crystal	space group	system	theory	remark	result
Al7AsSb6	I-4m2	-	r2SCAN meta-GGA	-	elastic Debye temperature 309.3 K
C6H4INO2	#2	under an applied pressure of 1.5 GPa	DFT-LDA	-	calculated smallest direct gap 2.235 eV
α-IrSn4	-	-	r2SCAN+rVV10	-	density of states within about 0.4 eV of the Fermi level 0.234 states/eV per atom
Sn4C2TeSe	#187	-	HSE06 hybrid DFT	-	density of states within about 0.2 eV of the Fermi level 0.373 states/eV per atom
Nb2PtLi3	#25	-	GGA-PBEsol	-	density of states within about 0.2 eV of the Fermi level 0.586 states/eV per atom
Rb4HfTe4	#121	-	MS-PBEl	-	hole mass (harmonic mean over directions) 2.634 m_e
MgAsP	#21	+1.5% [001]/[010] shear strain	HSE06 hybrid DFT	-	mean distance to the nearest neighbour 2.379 Å; shortest distance from P to its first shell of neighbours 2.202 Å; longest distance from P to its first shell of neighbours 2.615 Å
TiMo2TaSi4	#25	biaxially strained by +1.2% in the (100) plane	r2SCAN meta-GGA	-	longest distance from Si to its first shell of neighbours 3.083 Å; strain normal to the (100) plane -1.261 %
LaZn2GeC	Cmcm	+1.6% biaxial strain in the (001) plane, other dimensions held	PET-MAD-S 1.6 (machine-learned potential)	-	energy relative to the unstrained cell 5.604 meV/atom; mean in-plane stress, positive in tension 3.079 GPa
Mn5Tl2Al	#139	-	vdW-DF-cx	not the ground state	magnetic moment 1.28 μB/atom
Fe4ZnGaN2	#187	-	HSE06 hybrid DFT	doubtful: the cell isn't fully relaxed	formation energy 0.12 eV/atom
Pt2NiAl3	#115	under an applied pressure of 16 GPa	GGA-PBEsol	-	density of states within about 0.2 eV of the Fermi level 0.460 states/eV per atom
Li2MnCl4	#121	biaxially strained by +2.4% in the (001) plane	PBEsol+SOC	-	magnetic moment 0.71 μB/atom
Mg3Cu3P4	#215	-	GGA-PBEsol	-	density of states within about 0.2 eV of the Fermi level 0.474 states/eV per atom
Ag8Li	#164	uniaxial [0001] strain of -1.5%	r2SCAN meta-GGA	-	lattice constant a 2.918 Å; lattice constant c 20.67 Å; density 9.479 g/cm³; mean distance to the nearest neighbour 2.827 Å; shortest distance from Ag to its first shell of neighbours 2.741 Å; longest distance from Ag to its first shell of neighbours 2.918 Å
PdPtSi2	#99	uniaxial [100] strain of -1%	HSE06 hybrid DFT	-	volume 14.2 Å³/atom